Q: What does LDA give for tetragonal Hf-Zn-Al compound Hf5Zn4Al (P4/mmm)?
A: The DOS near EF (about ±0.2 eV) is 0.512 states/eV per atom.

Q: What does r2SCAN-L give for hexagonal Mn-Al-Pb compound MnAl2Pb (P6_3/mmc)?
A: The DOS near EF (about ±0.2 eV) is 0.794 states/eV per atom and the spin polarisation in the vicinity of the Fermi level is -52.41 %.

Task: estimate the HSE12s result for hexagonal aluminium diboride (AlB2) (P6/mmm) (under uniaxial strain of +2% in the [11-20] direction).
Answer: DOS near EF (about ±0.2 eV) 0.107 states/eV per atom, E_strain 5.956 meV/atom and longitudinal stress in uniaxial tension (+) or compression (−) 11.42 GPa

Task: estimate the r2SCAN+SOC result for hexagonal ZrPo (P6_3/mmc) (remark: doubtful: the average over energy may be far from the value at the Fermi level itself, and can even change the other way).
Answer: DOS near EF (about ±0.2 eV) 0.310 states/eV per atom

Task: estimate the r2SCAN result for Fe5Ir4 (I4/mmm) (+2.4% shear strain between [110] and [001]) (remark: not the ground state).
Answer: DOS near EF (about ±0.2 eV) 0.909 states/eV per atom, spin polarisation in the vicinity of the Fermi level -5.54 % and largest local spin magnetic moment μ_spin 2.838 μB

Q: What does PBEsol give for orthorhombic Ta-Ir-Rh-Co compound Ta4IrRhCo2 (Amm2)?
A: The DOS near EF (about ±0.2 eV) is 0.935 states/eV per atom.

Q: What does r2SCAN give for Li2CaZrAs4 (P4mm) (+1.5% biaxial strain in the (110) plane, other dimensions held)?
A: The DOS near EF (about ±0.2 eV) is 0.316 states/eV per atom, the E_strain is 3.516 meV/atom and the mean in-plane normal stress in the tension-positive convention is 2.085 GPa.

Q: What does PBEsol give for monoclinic Ta-Pt compound Ta5Pt (C2/m)?
A: The DOS near EF (about ±0.2 eV) is 0.660 states/eV per atom.